Within SevenNet-0 (machine-learned potential), strontium lead ruthenium oxide (SrPbRu2O6) (P4/mmm, #123) is found to have a bulk modulus of 156 GPa.
scandium niobate (P-4m2, #115) (at 4 gigapascals) was studied in MACE-MPA-0 (machine-learned potential) (remark: without LO-TO splitting), where its top optical phonon equals 633 cm-1.
PZT 50/50 (P4/mmm, #123) was studied in GGA-PBEsol (remark: doubtful), where its mean electron mass equals 0.27 m_e.
GeSi5N8 (Pm, #6) ((100) in-plane biaxial strain of -1.5%) was studied in MACE-MPA-0 (machine-learned potential), where its energy relative to the unstrained cell equals 6.965 meV/atom and its mean in-plane stress, positive in tension equals -6.975 GPa.
Within GGA-PBEsol, a two-dimensional crystal of tin platinum sulfide (SnPtS4) (lattice parameters set to SnPtSe4 values) is found to have an electron affinity of 4.96 eV.
In2PAs (Pm) was studied in GGA-PBEsol, where its energy of formation equals -0.20 eV/atom.
Within GGA-PBE, Ge2SSe (P21/m) (+4.5% shear strain between [100] and [010]) is found to have a hole mass (harmonic mean over directions) of 0.492 m_e.
Sc3YB2N6 (Cm) (-1% biaxial strain in the (100) plane) was studied in GGA-PBEsol, where its longest distance from B to its first shell of neighbours equals 1.355 Å and its strain normal to the (100) plane equals 0.684 %.
barium bismuth arsenide (Ba4BiAs) (Cmcm, #63) was studied in GGA-PBE, where its longest distance from Ba to its first shell of neighbours equals 4.373 Å.
Within HSE06@PBE, Zn2Ta2O7 (C2/m) is found to have a calculated smallest direct gap of 5.423 eV.
Within PET-OMAD-S (machine-learned potential), Cs2Sn4Cl5Br5 (Cm, #8) ([100] axis strained uniaxially by -2.4%) is found to have an energy relative to the unstrained cell of 1.673 meV/atom and a uniaxial stress, positive in tension of -0.734 GPa.
Within revPBE, In2NAs (P3m1) (on the lattice of In2NP) is found to have a density of states within about 0.2 eV of the Fermi level of 0.160 states/eV per atom and a mean Fermi velocity of 3.916 10⁵ m/s.